Computed values

[r2SCAN+rVV10] NaCs₅Br₆ [C2/m, no. 12]: calculated band gap = 4.68 eV